Calculated properties

Compound & Case & Functional & Remark & Result \\
\hline
pristine TiN(100) & reaction [C3H5O]* + Ru(tmm)(CO)3 → [C3H5O]Ru(tmm)(CO)2* + CO (Ru(tmm)(CO)3 = tricarbonyl(trimethylenemethane)ruthenium) at a full inhibitor layer of acetone (bound by acetone → C3H5O* + ½ H2; 3.4 per nm²), less one molecule per cell,, 1.78 nm² surface unit cell & r2SCAN+rVV10 & - & Ru–O distance between the reacting atoms in the transition state 3.09 Å; Ru–C distance between the reacting atoms in the transition state 2.70 Å \\
bare Ru(0001) & reaction RuO4 → RuO3* + O* at a full inhibitor layer of benzenethiol (bound by PhSH → C6H5S* + ½ H2; 1.9 per nm²), 1.57 nm² cell & r2SCAN+rVV10 & an unconfirmed saddle; the inhibitors move aside, over an unknown barrier & shorter reacting Ru-O distance at the transition state 2.14 Å; max of the two reacting Ru-O distances at the TS 2.62 Å \\